DFT results

| crystal | symmetry | method | remark | formation energy per atom [eV atom⁻¹] |
|---|---|---|---|---|
| HfZn$_2$Ga$_2$ | Cmcm | PET-OMat-S (machine-learned potential) | - | -0.3 |
| PtSn$_2$ | P2$_1$/c | HSE06 | doubtful: it includes the strain energy of another functional's geometry | -0.5 |
| Ti2CoAl3 | P63/mmc | MACE-MPA-0 (machine-learned potential) | - | -0.5 |
| Cu$_2$RuPtZn | C2 | r2SCAN | - | 0.0 |